Computed values

YAg2Si2 in I4/mmm by PET-OMat-S (machine-learned potential) -> bulk elastic modulus 98 GPa
ordered Cs₀.₅Na₀.₅LiSnS₂ in No. 8 by MACE-MPA-0 (machine-learned potential) -> bulk elastic modulus 14 GPa
ZnRh2NiC in P4/mmm by PBEsol -> bulk elastic modulus 240 GPa
WPdSi2 in P4/mmm by PET-OMAD-S (machine-learned potential) -> bulk elastic modulus 199 GPa
ordered Cd₀.₂₅Zn₀.₇₅S₀.₂₅Te₀.₇₅ in No. 160 by PET-MAD-S 1.6 (machine-learned potential) -> bulk elastic modulus 49 GPa
ordered Mg₀.₂₅Hg₀.₂₅Zn₀.₅Te in No. 156 by PBEsol -> bulk elastic modulus 43 GPa
CaPdGa₂Si in No. 107 by HSE06 -> bulk elastic modulus 86 GPa
Ag2AlGaS3Te in P1 by PBEsol -> bulk elastic modulus 61 GPa
ordered Ta₀.₂₅Nb₀.₇₅CoSi in No. 215 by GAM -> bulk elastic modulus 212 GPa
ordered Cd₀.₂₅Hg₀.₂₅Zn₀.₅Se in No. 38 by PET-OMat-S (machine-learned potential) -> bulk elastic modulus 49 GPa
ordered KNa₀.₅Li₀.₅S₀.₅Se₀.₅ in No. 25 by PET-MAD-S 1.6+D3(BJ) (machine-learned potential) -> bulk elastic modulus 28 GPa
LaYAuZn in No. 216 by PBEsol+SOC -> bulk elastic modulus 72 GPa
LiCuZn₂ in No. 71 by HSE06 -> bulk elastic modulus 73 GPa
SrZn2P2 in P-3m1 by PBEsol -> bulk elastic modulus 71 GPa
TiSi₃C₄ in No. 156 by PBEsol -> bulk elastic modulus 204 GPa
Mg4S2SeTe in Cm by PBEsol -> bulk elastic modulus 47 GPa
ordered Cd₀.₂₅Zn₀.₇₅Se₀.₅S₀.₂₅Te₀.₂₅ in No. 8 by PBEsol -> bulk elastic modulus 59 GPa
Cd₂HgSeTeS in No. 5 by Stillinger-Weber (force field) -> bulk elastic modulus 52 GPa
CaYRh₂ in No. 123 by PBEsol -> bulk elastic modulus 92 GPa
ordered Hf₀.₂₅Ti₀.₇₅RhAs in No. 215 by SOGGA11 -> bulk elastic modulus 158 GPa
LaAg₄In in No. 216 by HSE06 -> bulk elastic modulus 77 GPa
YRh₃Sn₂ in No. 183 by PBEsol -> bulk elastic modulus 136 GPa
TaMn₃Ge₂C₂ in No. 156 by SevenNet-l3i5 (machine-learned potential) -> bulk elastic modulus 177 GPa
CaGa₂O₄ in No. 4 by HSE06 -> bulk elastic modulus 69 GPa